First-principles data

* α-quartz silicon dioxide, Ir substituting for Si (Ir(Si)), charge -3, spin 1, about C1 symmetry, nucleus: Ir with 4 O at 1.91 to 2.18 Å and 1 Si at 2.23 Å, part of the defect and with the most spin: DD-PBE0 on HSE06 geometries (remark: transition-metal guests' couplings missed their lab check; the ground state is unsure; much of the isotropic part may be the PAW potential's error; the PAW potential made test molecules' isotropic parts too large; the orbital term is left out, and may be large; the isotropic part lacks core polarization) isotropic ¹⁹³Ir hyperfine coupling a 61.5 MHz